DFT results

Compound; Symmetry; Theory; Elastic constant (C11) [GPa]; Elastic constant (C12) [GPa]; Elastic constant (C13) [GPa]; Elastic constant (C22) [GPa]; Elastic constant (C23) [GPa]; Elastic constant (C33) [GPa]
C₁₅H₁₃KN₂OS₂; P-1; r²SCAN+rVV10; 25.6; 5.7; 3.0; 25.6; 10.4; 29.9